{"formula": "KBeB3O6", "sg": "R3", "xc": "r2SCAN, static, by perturbation theory", "static Kurtz–Perry effective NLO coefficient dKP [pm/V]": 1.09, "max. static d_eff (all polarizations parallel) [pm/V]": 1.57}
{"formula": "CdLiBO3", "sg": "P-6", "xc": "r2SCAN, static, by perturbation theory", "static Kurtz–Perry effective NLO coefficient dKP [pm/V]": 2.20, "max. static d_eff (all polarizations parallel) [pm/V]": 3.19}
{"formula": "GaLiH4", "sg": "I-4", "xc": "r2SCAN, static, by perturbation theory", "static Kurtz–Perry effective NLO coefficient dKP [pm/V]": 0.27, "max. static d_eff (all polarizations parallel) [pm/V]": 0.37}
{"formula": "K2Nb2WO9", "sg": "P3m1", "xc": "r2SCAN, static, by perturbation theory", "static Kurtz–Perry effective NLO coefficient dKP [pm/V]": 20.00, "max. static d_eff (all polarizations parallel) [pm/V]": 26.03}
{"formula": "TiBaLi2O4", "sg": "I-42m", "xc": "r2SCAN, static, by perturbation theory", "static Kurtz–Perry effective NLO coefficient dKP [pm/V]": 3.84, "max. static d_eff (all polarizations parallel) [pm/V]": 5.25}
{"formula": "PtCaH6", "sg": "F-43m", "xc": "r2SCAN, static, by perturbation theory", "static Kurtz–Perry effective NLO coefficient dKP [pm/V]": 4.10, "max. static d_eff (all polarizations parallel) [pm/V]": 5.60}
{"formula": "K2MoO6Te", "sg": "R3m", "xc": "r2SCAN, static, by perturbation theory", "static Kurtz–Perry effective NLO coefficient dKP [pm/V]": 13.10, "max. static d_eff (all polarizations parallel) [pm/V]": 17.20}
{"formula": "Ti3Li5Ge2B5O20", "sg": "C2", "xc": "r2SCAN, static, by perturbation theory", "static Kurtz–Perry effective NLO coefficient dKP [pm/V]": 4.52, "max. static d_eff (all polarizations parallel) [pm/V]": 6.20}
{"formula": "Nb2NaKO6", "sg": "R3", "xc": "r2SCAN, static, by perturbation theory", "static Kurtz–Perry effective NLO coefficient dKP [pm/V]": 15.69, "max. static d_eff (all polarizations parallel) [pm/V]": 20.23}
{"formula": "NbSbO4", "sg": "Cc", "xc": "r2SCAN, static, by perturbation theory", "static Kurtz–Perry effective NLO coefficient dKP [pm/V]": 10.47, "max. static d_eff (all polarizations parallel) [pm/V]": 22.50}
{"formula": "irarsite (IrAsS)", "sg": "P2_13", "xc": "r2SCAN, static, by perturbation theory", "static Kurtz–Perry effective NLO coefficient dKP [pm/V]": 2.16, "max. static d_eff (all polarizations parallel) [pm/V]": 2.95}
{"formula": "Ti3Bi4O12", "sg": "R3", "xc": "r2SCAN, static, by perturbation theory", "static Kurtz–Perry effective NLO coefficient dKP [pm/V]": 7.50, "max. static d_eff (all polarizations parallel) [pm/V]": 11.54}
{"formula": "PbRbF3", "sg": "R3m", "xc": "r2SCAN, static, by perturbation theory", "static Kurtz–Perry effective NLO coefficient dKP [pm/V]": 1.69, "max. static d_eff (all polarizations parallel) [pm/V]": 3.08}
{"formula": "Ag2CdTiS4", "sg": "I-4", "xc": "r2SCAN, static, by perturbation theory", "static Kurtz–Perry effective NLO coefficient dKP [pm/V]": 52.79, "max. static d_eff (all polarizations parallel) [pm/V]": 72.12}
{"formula": "SnCsIF2", "sg": "Cm", "xc": "r2SCAN, static, by perturbation theory", "static Kurtz–Perry effective NLO coefficient dKP [pm/V]": 3.66, "max. static d_eff (all polarizations parallel) [pm/V]": 6.41}
{"formula": "beta-ScO2H", "xc": "r2SCAN, static, by perturbation theory", "static Kurtz–Perry effective NLO coefficient dKP [pm/V]": 3.25, "max. static d_eff (all polarizations parallel) [pm/V]": 5.14}
{"formula": "Ca(IO3)(OH)", "sg": "P1", "xc": "r2SCAN, static, by perturbation theory", "static Kurtz–Perry effective NLO coefficient dKP [pm/V]": 6.66, "max. static d_eff (all polarizations parallel) [pm/V]": 15.00}
{"formula": "Li2B3N3Br2", "sg": "P321", "xc": "r2SCAN, static, by perturbation theory", "static Kurtz–Perry effective NLO coefficient dKP [pm/V]": 3.36, "max. static d_eff (all polarizations parallel) [pm/V]": 4.87}
{"formula": "LiNbO3-type TiZnO3", "sg": "R3c", "xc": "r2SCAN, static, by perturbation theory", "static Kurtz–Perry effective NLO coefficient dKP [pm/V]": 10.91, "max. static d_eff (all polarizations parallel) [pm/V]": 25.50}
{"formula": "Tl2WO6Te", "sg": "R3m", "xc": "r2SCAN, static, by perturbation theory", "static Kurtz–Perry effective NLO coefficient dKP [pm/V]": 9.43, "max. static d_eff (all polarizations parallel) [pm/V]": 12.43}
{"formula": "LiBH4", "sg": "I-4", "xc": "r2SCAN, static, by perturbation theory", "static Kurtz–Perry effective NLO coefficient dKP [pm/V]": 0.24, "max. static d_eff (all polarizations parallel) [pm/V]": 0.33}
{"formula": "CaB2S4", "sg": "I-4", "xc": "r2SCAN, static, by perturbation theory", "static Kurtz–Perry effective NLO coefficient dKP [pm/V]": 6.53, "max. static d_eff (all polarizations parallel) [pm/V]": 8.92}
{"formula": "KSb(BF4)F3", "sg": "R3m", "xc": "r2SCAN, static, by perturbation theory", "static Kurtz–Perry effective NLO coefficient dKP [pm/V]": 0.60, "max. static d_eff (all polarizations parallel) [pm/V]": 1.23}